Calculated properties

When the gas-phase dissociative electron attachment e⁻ + BH2(iPr) → BH(iPr)⁻ + H is calculated with PBE0-D3(BJ)//ωB97X-D3(BJ) (remark: not checked against measurements; a ground state's spin is unsure), the 0 K thermochemical threshold energy is 4.23 eV.

We ran PBE0-D3(BJ)//ωB97X-D3(BJ) on the gas-phase dissociative electron attachment e⁻ + GeHCl2 → GeHCl + Cl⁻ (remark: not checked against measurements) and found that its 0 K thermochemical threshold energy is -0.83 eV.

When I⁺ fragment ion production via e⁻ + SnH₂I₂ → SnH₂I + I⁺ + 2e⁻ in the gas phase is calculated with PBE0-D3(BJ)//ωB97X-D3(BJ) (remark: not checked against measurements), the 0 K thermochemical threshold energy is 13.02 eV.

We ran PBE0-D3(BJ)//ωB97X-D3(BJ) on the gas-phase dissociative electron attachment e⁻ + SiMe(NC4H8) → Si(NC4H8)⁻ + CH3 (ligand: pyrrolidino) (remark: not checked against measurements; a ground state's spin is unsure) and found that its 0 K thermochemical threshold energy is 2.73 eV.

We ran PBE0-D3(BJ)//ωB97X-D3(BJ) on the O-loss channel forming AlCl⁻ in DEA to gaseous AlOCl (remark: not checked against measurements) and found that its 0 K thermochemical threshold energy is 3.87 eV.

When the gas-phase ion-pair formation e⁻ + Ga(NMe2)3 → Ga(NMe2)2⁺ + NMe2⁻ + e⁻ is calculated with B2GP-PLYP-D3(BJ)//ωB97X-D3(BJ) (remark: not checked against measurements), the 0 K thermochemical threshold energy is 8.88 eV.

We ran CCSD(T)//ωB97X-D3(BJ) on the gas-phase DEA channel GaF(OH) + e⁻ → GaF + OH⁻ (remark: not checked against measurements) and found that its 0 K thermochemical threshold energy is 0.13 eV.

We ran CCSD(T)//ωB97X-D3(BJ) on the gas-phase DEA pathway of C₂F₅Cl with CF₂Cl⁻ as the ionic fragment and CF₃ as the neutral fragment (parent molecule: chloropentafluoroethane) (remark: not checked against measurements) and found that its 0 K thermochemical threshold energy is 1.97 eV.

We ran r2SCAN-D4//ωB97X-D3(BJ) on the Br-loss channel forming MoOBr₂⁻ in DEA to gaseous MoOBr₃ (remark: not checked against measurements) and found that its 0 K thermochemical threshold energy is 1.05 eV.

When the gas-phase dissociative ionization e⁻ + PH2(iPr) → PH(iPr) + H⁺ + 2 e⁻ is calculated with PBE0-D3(BJ)//ωB97X-D3(BJ) (remark: not checked against measurements), the 0 K thermochemical threshold energy is 16.94 eV.

We ran r2SCAN-D4//ωB97X-D3(BJ) on the gas-phase dissociative ionization e⁻ + CF3COMe → CF3 + CH3CO⁺ + 2 e⁻ (parent molecule: 1,1,1-trifluoroacetone) and found that its 0 K thermochemical threshold energy is 10.38 eV.

When the gas-phase dissociative ionization e⁻ + SiMe3(iBu) → SiMe2(iBu) + CH3⁺ + 2 e⁻ is calculated with B2GP-PLYP-D3(BJ)//ωB97X-D3(BJ) (remark: not checked against measurements), the 0 K thermochemical threshold energy is 13.59 eV.